First-principles data

compound & case & theory & remark & average bond length d$_{avg}$ of O coordinated to 2 metal atoms at the surface with positive polarization charge [angstrom] & mean Bader charge q$_{B}$ of μ_2-O at the surface on the positive side of the polarization [e] & average bond length d$_{avg}$ of O coordinated to 3 metal atoms at the surface with positive polarization charge [angstrom] & mean Bader charge q$_{B}$ of μ_3-O at the surface on the positive side of the polarization [e] & mean bond length of peroxide O bound to 2 cations (at the polarization's positive face) [Å] & mean Bader charge of peroxide O bound to 2 cations (at the polarization's positive face) [e] \\
\hline
free-standing ZrO$_{2}$ slab (parent phase: polar orthorhombic Pca21, orientation: (101), cation layers: 8) & polar axis c, with 1 × (O added as a peroxide) on each face per 37 Å² cell & r²SCAN+rVV10 & not checked against measurements; it may have no barrier to the lower form; only metastable & 2.01 & -1.26 & 2.13 & -1.33 & 2.26 & -0.70 \\